We ran HISS+SOC on Ga2TeS in P63mc and found that its calculated smallest direct gap is 1.410 eV.
We ran rev-vdW-DF2 on a LaPtGe3(100) slab in P2/m (4.2-Å-thick slab) and found that its density of states within about 0.2 eV of the Fermi level is 0.592 states/eV per atom.
We ran DFT-r2SCAN on a MoCu(110) slab in P4/mmm (9.0-Å-thick slab) and found that its density of states within about 0.2 eV of the Fermi level is 1.139 states/eV per atom.
When layered LiNbO2 is calculated with PBEsol+DMFT, the largest lasting moment of a d shell in the paramagnet is 0.013 μB and the largest instantaneous moment of a d shell is 1.512 μB.
We ran DFT (LDA) on Ru7Ge2Si5 in P4/mmm (remark: doubtful: it includes the strain energy of another functional's geometry) and found that its formation energy is -0.57 eV/atom.
We ran DFT-HSE06 on NaAgBi2W4O16 in Cm and found that its formation energy is -1.86 eV/atom.
When Cu3Al in P3m1 is calculated with DFT (LDA), the density of states within about 0.4 eV of the Fermi level is 0.304 states/eV per atom.
When a substitutional antimony impurity at the tin site (site 2 of 3) in Ir5Sn7 in I4mm (site fraction 1/21) is calculated with BEEF-vdW (remark: doubtful: it includes the strain energy of another functional's geometry), the substitution energy is 0.00 eV.
We ran DFT-r2SCAN on Ta4Cr3 in P6/mmm and found that its lattice constant a is 4.867 Å, its lattice constant c is 5.235 Å, its density is 13.61 g/cm³, its mean distance to the nearest neighbour is 2.588 Å and its mean distance from Ta to its 14 nearest neighbours is 2.934 Å.
We ran DFT-PBEsol on a neutral Ga interstitial in InGaNAs in Pmm2 (32-atom cell) and found that its density of states within about 0.4 eV of the Fermi level is 0.157 states/eV per atom.
We ran DFT-r2SCAN on a neutral ruthenium vacancy defect (site 1 of 4) in Ru4IrNiAl4 in P4mm (relative to the pure elements, supercell of 40 atoms) (remark: doubtful) and found that its formation energy is 1.59 eV.
When Co3Ni2Ag in P-6m2 is calculated with DFT-PBEsol, the lattice constant a is 2.548 Å, the lattice constant c is 12.32 Å, the density is 9.641 g/cm³, the mean distance to the nearest neighbour is 2.443 Å and the shortest distance between two atoms is 2.419 Å.